Calculated properties

Within r2SCAN meta-GGA, Ag3PO4 (P-43n) is found to have a volumetric mass density of 6.37 g/cm^3 and a cohesive energy per atom of 4.14 eV per atom. Experimentally, it has a density of 6.37 g/cm³.